the vapor-phase conversion of Ti(CH₃)Cl₃ and Al(C₂H₅)₃ into Ti(C₂H₅)(CH₃)Cl₂ and Al(C₂H₅)₂Cl by exchange of ligands was studied in r2SCAN-D4//ωB97X-D3(BJ) (remark: not checked against measurements; DFT didn't confirm the whole path; a lower saddle may exist), where its H(TS) − ΣH(isolated starting reactants) at 298 K for step 1 of 2 on the singlet path equals -24.8 kJ mol⁻¹.
the vapor-phase conversion of RhF₆ and Ga(CH₃)₃ into Rh(CH₃)F₅ and Ga(CH₃)₂F by exchange of ligands was studied in PBE0-D3(BJ)//ωB97X-D3(BJ) (remark: not checked against measurements; one step's saddle wasn't found in DFT), where its transition-state enthalpy at 298 K relative to the separated reactants, quartet path, step 1 of 2 equals -288.8 kJ mol⁻¹.
the gas-phase oxidative addition TaHCp2 + GeH4 → TaH2(GeH3)Cp2 was studied in PBE0-D3(BJ)//ωB97X-D3(BJ) (remark: the same calculation in ωB97M-V missed its lab check on activation energies; DFT didn't confirm the whole path; strong spin-orbit coupling is left out), where its enthalpy of the transition state at 298 K relative to the separated reactants for step 1 of 2 on the triplet pathway equals 84.1 kJ mol⁻¹.
the gas-phase ligand exchange Nb((CH3)3CN)(N(CH3)2)3 + SiH2I2 → Nb((CH3)3CN)(N(CH3)2)2I + SiH2IN(CH3)2 was studied in ωB97M-V//ωB97X-D3(BJ) (remark: not checked against measurements), where its H(TS) − ΣH(isolated starting reactants) at 298 K for step 2 of 2 on the singlet path equals -41.7 kJ mol⁻¹.